DFT results

W₂MoSe₆ [P6̄m2]; HSE06+D3; mean atomic volume 21 Å3/atom
Pt₅Ni₂Si₂Ge₂ [P3m1]; PET-OMat-S (machine-learned potential); c44 6.66 GPa; Hill-averaged Poisson ratio 0.442